First-principles data

crystal; space group; case; theory; result
wurtzite gallium nitride; -; magnesium-manganese pair (Mg_Ga–Mn_Ga), charge 0, spin 3/2, about Cs symmetry; HSE; "spin population summed over all Ga atoms 0.10 electrons; spin population summed over all Mg atoms 0.00 electrons; spin population summed over all Mn atoms 3.08 electrons; spin population summed over all N atoms -0.18 electrons"
zinc-blende GaP; F-43m; Hf on Ga's site, charge -1, spin 1, about C3v symmetry; r2SCAN on HSE06 geometries; "spin population summed over all Ga atoms 0.49 electrons; spin population summed over all Hf atoms 0.86 electrons; spin population summed over all P atoms 0.65 electrons"